Simulation summary

- rhombohedral BiSb₃Te₆ (R3m): LDA (remark: doubtful: it includes the strain energy of another functional's geometry) energy of formation -0.14 eV/atom
- tetragonal Al₂ZnMo (I4̄m2): PBEsol+SOC density of states within about 0.2 eV of the Fermi level 0.137 states/eV per atom
- trigonal TiRb₂Cl₆ (P3̄m1): HSE calculated smallest direct gap 3.500 eV
- orthorhombic NbTaHf₂Ge₂ (Immm): HSEsol+SOC density of states within about 0.2 eV of the Fermi level 0.340 states/eV per atom
- SnSb2Te4 (R-3m), +2.4% biaxial strain in the (0001) plane, other dimensions held: r²SCAN+rVV10 energy relative to the unstrained cell 10.87 meV/atom, mean in-plane stress, positive in tension 2.099 GPa
- Y2GaSi2 (P4/mbm): r²SCAN+SOC energy of formation -0.75 eV/atom
- tetragonal GaSrSi (I4₁md): r²SCAN lattice constant a 4.393 Å, lattice constant c 14.66 Å, density 4.353 g/cm³, mean distance to the nearest neighbour 2.718 Å
- orthorhombic FeBa₂O₃ (Immm): PBEsol+DMFT largest lasting moment of a d shell in the paramagnet 3.808 μB, largest instantaneous moment of a d shell 3.854 μB